First-principles data

| crystal | symmetry | method | mixing energy relative to In4P3As and Ga4P3As in the Amm2 structure [meV per atom] |
|---|---|---|---|
| ordered In0.25Ga0.75P0.75As0.25 | Amm2, #38 | GFN1-xTB (tight binding) | -97.19 |